| formula | system | functional | remark | result |
|---|---|---|---|---|
| Ta(110) bonded to C-terminated WC(0001) | - | r²SCAN+rVV10 | - | interfacial separation 1.44 Å |
| ZrPd3/Ga2AsP(110) interface | - | r²SCAN with HSE06 band edges | this method failed its lab check | electron Schottky barrier 1.05 eV; hole Schottky barrier 0.76 eV |
| Al(001) bonded to HfSi2(111) | - | r²SCAN+rVV10 | - | separation work 1.91 J/m²; work of adhesion (limited to the metal's work of cohesion) 1.91 J/m²; Young–Dupré contact angle 53 °; interfacial separation 1.79 Å |
| FePt(001)/MoO3(100) contact | - | r²SCAN+rVV10 with HSE06 band edges | this method failed a lab check: a barrier's change between two metals on one substrate | electron Schottky barrier 0.28 eV; hole Schottky barrier 2.92 eV |
| Ni(001) on BaSO4(001) (baryte structure) | - | r²SCAN+rVV10 | - | interfacial separation 2.10 Å |
| Ta2B(101) covered by TiB(101) | - | r²SCAN+rVV10 | - | ideal work of separation (W_sep) 4.17 J/m²; d_min (film–substrate) 2.19 Å; work function of the film minus that of the substrate -0.24 eV |
| Sb(0001) bonded to Ti-terminated PbTiO3(100) | - | r²SCAN+rVV10 | - | interfacial separation 2.89 Å |
| SrMoO4(101) covered by TaSe3(001) | - | r²SCAN+rVV10 | - | d_min (film–substrate) 3.09 Å; interface dipole 0.41 eV |
| WB2/InGaP2(110) interface | - | DFT-r2SCAN | - | interface energy E_int 1.58 J/m² |
| InGaP2(112) [zincblende (110)] covered by AuZn(110) | - | r²SCAN+rVV10 | - | d_min (film–substrate) 2.36 Å; interface dipole 0.00 eV |
| PdGe/InGaAs2(001) interface | - | DFT-r2SCAN | - | interface energy E_int 0.76 J/m² |
| TlSbTe2(10-14)/MgF2(100) interface | - | r²SCAN+rVV10 with HSE06 band edges | - | valence band lineup (film measured from the substrate) 6.67 eV |
| Ag2SiS3(001)/OsSb2(101) interface | - | r²SCAN+rVV10 with HSE06 band edges | - | valence band lineup (film measured from the substrate) -1.10 eV; conduction band lineup (film measured from the substrate) 0.53 eV |
| substitutional Mo on the Co site at the CoSi2(001)/Si(001) interface (7-fold model) | impurity sheet density 1.69×10¹⁴ cm⁻² | DFT-r2SCAN | another sort of site lies lower; a lone dopant may differ; an idealized interface; this method failed its lab check | change in n-type Schottky barrier height (doped − undoped) -0.09 eV |
| Ga2Te5(101) covered by Sb2S3(101) | - | r²SCAN+rVV10 | - | ideal work of separation (W_sep) 0.26 J/m²; d_min (film–substrate) 2.35 Å; interface dipole -0.14 eV |
| interface between Ho0.7Hf0.3O1.65 and 4H-SiC | - | r²SCAN with hybrid band edges | a learned potential made the glass; 4f levels left out | valence band lineup (semiconductor measured from the insulator) 2.445 eV |
| ScPd2Ga/GaN(000-1) interface | - | DFT-r2SCAN | - | interface energy E_int 0.57 J/m² |
| crystalline Zr3Tc gate on Al2O3, with 4.5 O/nm² at the interface | - | DFT-r2SCAN | a learned potential made the glass; this method failed its lab check | effective work function 3.475 eV |
| Im-3m Na(100) on Fm-3m MgO(100) | - | r²SCAN+rVV10 | - | d_min (film–substrate) 2.56 Å; interface dipole 0.81 eV |
| Zr3N4(100) covered by MoSi2(001) | - | r²SCAN+rVV10 | - | d_min (film–substrate) 1.72 Å; interface dipole 1.01 eV |
| crystalline Zr3Tc gate on Al2O3 | - | DFT-r2SCAN | a learned potential made the glass | work function Φ of the detached electrode 3.340 eV; unrelaxed work of separation 3.554 J/m² |
| NaF(100)/cubic SrZrO3(100) interface | - | r²SCAN+rVV10 with HSE06 band edges | - | valence band lineup (film measured from the substrate) -3.12 eV; conduction band lineup (film measured from the substrate) 0.87 eV |
| Sc5Si3(10-11) covered by CuAl2(101) | - | r²SCAN+rVV10 | - | ideal work of separation (W_sep) 3.08 J/m²; d_min (film–substrate) 2.46 Å; work function of the film minus that of the substrate 1.27 eV |
| interface between In0.5Ta0.5O1.71N0.19 and 4H-SiC | - | r²SCAN with hybrid band edges | a learned potential made the glass; this method failed a lab check: barrier for electrons | conduction band lineup (insulator measured from the semiconductor) -0.691 eV |
| CuInS2(110)/AlAs(110) interface | - | DFT-HSE06 | this method missed its lab check | conduction band lineup (film measured from the substrate) -0.92 eV |
| PbSe(110)/SrTa2O6(001) interface | - | r²SCAN+rVV10 with HSE06 band edges | - | valence band lineup (film measured from the substrate) 3.45 eV |
| Lu3Cd gate on ZrO2 | - | DFT-r2SCAN | a learned potential made the glass | work function Φ of the detached electrode 3.152 eV; unrelaxed work of separation 4.891 J/m² |
| Cd3W gate on SiO2 | - | DFT-r2SCAN | a learned potential made the glass | effective work function 3.751 eV; work function Φ of the detached electrode 3.905 eV; unrelaxed work of separation 0.175 J/m² |
| Pt2Si(112) covered by Sc2C(0001) | - | r²SCAN+rVV10 | - | ideal work of separation (W_sep) 4.02 J/m²; d_min (film–substrate) 2.65 Å; work function of the film minus that of the substrate -1.08 eV |
| KAs(001) covered by NdCd(110) | - | r²SCAN+rVV10 | this method failed a lab check: work of separation | ideal work of separation (W_sep) 0.85 J/m² |
| BeO(10-10) covered by ZrGe(001) | - | r²SCAN+rVV10 | this method failed a lab check: work of separation | ideal work of separation (W_sep) 0.69 J/m² |
| CuZn(110) bonded to B-terminated AlB2(0001) | - | r²SCAN+rVV10 | - | separation work 2.80 J/m²; work of adhesion (limited to the metal's work of cohesion) 2.80 J/m²; Young–Dupré contact angle 43 °; interfacial separation 1.91 Å |